We ran HSE06 on r2SCAN geometries on an O atom (bonded to 1 In, 1 Ga and 1 Zn; 3.18 Å from the defect) at interstitial H (charge +1; as a hydroxyl; nearest metals Ga at 2.4 Å, In at 2.7 Å, Ga at 3.3 Å, Zn at 3.5 Å and Ga at 3.7 Å) in amorphous InGaZnO4 of low density (4.75 g/cm³) (remark: such values missed their lab check; a learned potential made the glass; the sign means little, as η is near 1) and found that its ¹⁷O QCC (C_Q) is -5.57 MHz.